Q: What does r2SCAN+rVV10, harmonic give for RuNiSb2 [P21/m] (element: Sb)?
A: The root-mean-square displacement of Sb along one axis at 298 K by r2SCAN with dispersion forces is 0.070 Å.

Task: estimate the r2SCAN+rVV10, harmonic result for Co3Pa3Sb4 [I-43d] (element: Sb).
Answer: root-mean-square displacement of Sb along one axis at 298 K by r2SCAN with dispersion forces 0.067 Å